Calculated properties

Crystal; Space group; System; Theory; Remark; Result
Ti1 V5 W2; I4/mmm; -; LDA; -; density of electronic states g(E) within roughly 0.2 eV on either side of the Fermi level 1.556 states/eV per atom
Pb4 Se1 Sn1 Te4; I4/mmm; -; GFN1-xTB (tight binding); -; "elastic tensor component C44 15.74 GPa; VRH Poisson's ratio 0.282; isotropic aggregate V_P 4.241 km/s; S-wave velocity of the polycrystalline material 2.337 km/s; Θ_D (elastic) 253.8 K"
Ge1 Ir2 Si1 Ti2; P21/m; at 8 GPa; HSE06; -; density of electronic states g(E) within roughly 0.4 eV on either side of the Fermi level 0.401 states/eV per atom
PdRu6Sn4; P3m1; at 9 GPa; vdW-DF2; -; magnetic moment per atom 0.20 μB/atom
C1 Cr2 Pt1 W1; P4/mmm; +0.5% biaxial strain in the (001) plane; r²SCAN; -; magnetic moment per atom 0.00 μB/atom
Al1 Be1 Ir1 Zr1; P42/mmc; -; r²SCAN; -; volume 15.2 A^3/atom
potassium thiogallate; C2; -; PET-MAD-S 1.6 (machine-learned potential); -; formation energy from the elements -1.20 eV per atom
Al1 Lu1 Pd1; Pnma; +3% uniaxial strain along [001]; r²SCAN+SOC; -; density of electronic states g(E) within roughly 0.4 eV on either side of the Fermi level 0.434 states/eV per atom
Ag1 Al1 Ca2 Te4; I-42m; -; PBEsol; -; volume 36.0 A^3/atom
nitrogen; C2/c; at 2 GPa; GLLB-SC; doubtful; orientationally averaged effective hole mass (harmonic average) 5.084 m₀
Al1 Au2 Ga1 Se4; I-4; -; LDA; -; calculated band gap E_g 0.00 eV
Bi1 I6 K1 Mg1; P312; +1.5% biaxial strain in the (0001) plane; r²SCAN+rVV10; -; volume 43.0 A^3/atom
LuHBrI; P3m1; -; vdW-DF; -; CBM effective mass 1.04 m₀
Lu1 Mn2 Sn2; I4/mmm; -1.5% biaxial strain in the (100) plane; HISS; not the ground state; "density of electronic states g(E) within roughly 0.2 eV on either side of the Fermi level 0.475 states/eV per atom; largest on-site spin moment 4.497 Bohr magnetons; strain energy 3.186 meV atom⁻¹; average in-plane normal stress (+ tensile, − compressive) -1.498 GPa"
Cu1 Te2 V1; P21/m; spins up-up-down-down; r²SCAN; -; magnetic moment per atom 0.00 μB/atom
Cu6 In2 Sb1 Sn1; P-6m2; -; PBEsol; -; density of electronic states g(E) within roughly 0.2 eV on either side of the Fermi level 0.331 states/eV per atom